PBE gives CrAl3O6 in R3, no. 146 (under 6 GPa pressure) (remark: doubtful: the k-points may have missed a band edge, or a crossing of bands) an effective mass of electrons of 2.82 m_0.